formula & space group & method & result & expt. \\
\hline
Ga$_{2}$Ir & Cmcm & DFT-PBE & calculated density 11.64 g cm⁻³; formation energy with respect to competing phases -4 meV per atom; cohesive energy 4.63 eV per atom; total density of states (TDOS) at E$_{F}$ 0.20 per eV per atom & - \\
NpO$_{3}$Tl & P4/mbm & DFT-r2SCAN & calculated density 9.94 g cm⁻³; formation energy with respect to competing phases 43 meV per atom; cohesive energy 5.55 eV per atom & - \\
Cl$_{2}$ITe$_{6}$ & C2/m & r2SCAN+rVV10 & calculated density 5.01 g cm⁻³; formation energy with respect to competing phases 46 meV per atom; cohesive energy 2.33 eV per atom & - \\
Cl$_{3}$V & R$\bar{3}$ & r2SCAN+rVV10 & calculated density 2.92 g cm⁻³; formation energy with respect to competing phases -53 meV per atom; cohesive energy 3.91 eV per atom & density 2.82 g/cm³ (293 K, pyknometry), cohesive energy 3.76 eV per atom (heats of formation) \\
O$_{9}$Sr$_{5}$Ti$_{2}$ & I4/mmm & DFT-r2SCAN & calculated density 4.97 g cm⁻³; formation energy with respect to competing phases 10 meV per atom; cohesive energy 6.02 eV per atom & - \\
ilmenite AgBiO$_{3}$ & - & DFT-r2SCAN & calculated density 8.23 g cm⁻³; formation energy with respect to competing phases 60 meV per atom; cohesive energy 3.40 eV per atom; total density of states (TDOS) at E$_{F}$ 0.15 per eV per atom & density 8.18 g/cm³ (ilmenite-type, 296 K, from unit cell, neutron powder diffraction) \\
Pb2As2O7 & C2 & DFT-r2SCAN & calculated density 6.18 g cm⁻³; formation energy with respect to competing phases 41 meV per atom; cohesive energy 4.23 eV per atom & Pb2As2O7 (phase not stated): density 6.85 g/cm³ (288 K) \\
CsIr$_{2}$LiSe$_{4}$ & P6$_{3}$/mmc & DFT-PBE & calculated density 7.75 g cm⁻³; formation energy with respect to competing phases 82 meV per atom; cohesive energy 3.99 eV per atom & - \\
AsBiTe & P2$_{1}$/m & DFT-PBE & calculated density 7.20 g cm⁻³; formation energy with respect to competing phases 117 meV per atom; cohesive energy 2.66 eV per atom; total density of states (TDOS) at E$_{F}$ 0.14 per eV per atom & - \\
InAlTeO6 & P2 & DFT-r2SCAN & calculated density 6.15 g cm⁻³; cohesive energy 4.72 eV per atom & - \\
Ba$_{10}$LaO$_{13}$V & P4mm & r2SCAN+U & calculated density 6.05 g cm⁻³; formation energy with respect to competing phases 6 meV per atom & - \\
AsFeTa & Pnma & DFT-r2SCAN & calculated density 12.48 g cm⁻³; total density of states (TDOS) at E$_{F}$ 0.29 per eV per atom & - \\